Computed values

- tetragonal Mo2AgEuO8 (I-4, no. 82): r2SCAN electron effective mass in the ab plane 24 m0
- monoclinic CrTlLi2F6 (C2/c, no. 15): r2SCAN+U net magnetic moment μ 0.30 Bohr magnetons per atom
- Cs3RbK2Cl6 (C2/m): r2SCAN+rVV10 hole mass 18° off the c-axis 5.5 m0, m* of holes at 18° from the normal to (100) 6.1 m0, mh* (∥ b) 6.8 m0
- monoclinic BiCe2Cs3Te6 (C2/m, no. 12): r2SCAN+rVV10 average volume of cesium atoms by Bader partitioning 40.9 Å^3, average volume of cerium atoms by Bader partitioning 23.3 Å^3, average volume of bismuth atoms by Bader partitioning 27.1 Å^3, average volume of tellurium atoms by Bader partitioning 50.3 Å^3
- tetragonal K3SiF7 (P4/mbm, no. 127): r2SCAN + spin-orbit coupling VB spin splitting 0.00 meV, k-linear spin-splitting coefficient of the valence band 0.00 eV Å, CB spin splitting 0.00 meV, spin-splitting parameter α of the conduction band 0.00 eV Å
- EuMnNH2 (P4/mmm): r2SCAN ρ × λ (worst axis) 148 ×10⁻¹⁶ Ω m²
- monoclinic Al3W2V4C3 (C2/c, no. 15): r2SCAN 3d orbital population per V atom (occupied states) 3.9, normalized first moment of the occupied V 3d projected density of states about EF -2.71 eV, 5d orbital population per W atom (occupied states) 4.9, normalized first moment of the occupied W 5d projected density of states about EF -3.86 eV, 3p orbital population per Al atom (occupied states) 2.3, normalized first moment of the occupied Al 3p projected density of states about EF -3.77 eV
- monoclinic Ga2Ba2Ge2P (C2/m, no. 12): r2SCAN 5p orbital population per Ba atom (occupied states) 5.9, normalized first moment of the occupied Ba 5p projected density of states about EF -14.08 eV, 4s orbital population per Ga atom (occupied states) 1.3, normalized first moment of the occupied Ga 4s projected density of states about EF -6.48 eV, 4p orbital population per Ga atom (occupied states) 2.1, 4s orbital population per Ge atom (occupied states) 1.5
- C9H8N2O6 (P-1): r2SCAN+rVV10 E(VB) − E(VB−1) 0.12 eV
- orthorhombic scandium monogermanide (Pnma, no. 62): r2SCAN N_3d(EF) of Sc in states/(eV·Sc atom) 0.63, N_4s(EF) of Ge in states/(eV·Ge atom) 0.008, N_4p(EF) of Ge in states/(eV·Ge atom) 0.15
- orthorhombic In2Au3Pd3 (Pmmm, no. 47): r2SCAN cell volume per atom 17.0 A^3/atom
- orthorhombic IrFe (Pnma, no. 62): r2SCAN 3d orbital population per Fe atom (occupied states) 6.6, normalized first moment of the occupied Fe 3d projected density of states about EF -3.36 eV, 5d orbital population per Ir atom (occupied states) 8.0, normalized first moment of the occupied Ir 5d projected density of states about EF -3.65 eV